## C8H9N3O [P-1]
r2SCAN+rVV10 results
bulk modulus: 14 GPa

## SnGaPt2 [P-6m2]
r2SCAN results
bulk modulus: 150 GPa

## HfMoAl6 [P4/mmm]
r2SCAN results
bulk modulus: 131 GPa

## Pd12Mg3Sc [P4/mmm]
r2SCAN results
bulk modulus: 147 GPa

## MoCu2S4 [P-42m]
r2SCAN+rVV10 results
bulk modulus: 30 GPa

## Al2MnSe3S [P1]
r2SCAN results
bulk modulus: 41 GPa

## FeCo3B4 [Pm]
r2SCAN results
bulk modulus: 294 GPa

## HfCu3Cs2F12 [R-3m]
r2SCAN results
bulk modulus: 39 GPa

## Sn4AuSe2S [P2/m]
r2SCAN+rVV10 results
bulk modulus: 62 GPa

## LaNiRhIn [Pmma]
r2SCAN results
bulk modulus: 83 GPa

## SrBaGe [Pnma]
r2SCAN results
bulk modulus: 28 GPa

## Mn2Ni4Zn3 [P-3m1]
r2SCAN results
bulk modulus: 152 GPa

## Sn3As2Te2S4 [R-3m]
r2SCAN+rVV10 results
bulk modulus: 44 GPa

## Ni2CoSc3 [P4/mmm]
r2SCAN results
bulk modulus: 110 GPa

## C14H14CuN8O12 [P-1]
r2SCAN+rVV10 results
bulk modulus: 24 GPa

## S [P2_12_12_1]
r2SCAN+rVV10 results
bulk modulus: 10 GPa
observed: S (Fddd): bulk modulus 7.8 GPa (298 K)